Calculated properties

Within r2SCAN+rVV10, an interstitial N atom in Al₄AsSb₃ (P-43m) (an ordered alloy) is found to have a distance from the N atom to its nearest neighbour, Al (charge +1) of 1.84 Å, a distance from the N atom to its nearest neighbour, Al (charge 0) of 1.82 Å, a distance from the N atom to its nearest neighbour, Al (charge -1) of 1.80 Å and a distance from the N atom to its nearest neighbour, Al (charge -3) of 1.91 Å.